First-principles data

1. zinc-blende GaP (space group F-43m, cubic), Si at the Ga position next to a Ga vacancy defect, charge -1, spin 1/2, about C1 symmetry: PBEsol on HSE06 geometries total spin population on the Ga atoms 0.12 electrons, total spin population on the P atoms 0.88 electrons, total spin population on the Si atoms 0.00 electrons
2. α-GaN, Mn at the Ga position next to the N self-interstitial, charge -1, spin 2, about Cs symmetry: HSE06 hybrid DFT total spin population on the Ga atoms 0.08 electrons, total spin population on the Mn atoms 3.96 electrons, total spin population on the N atoms -0.04 electrons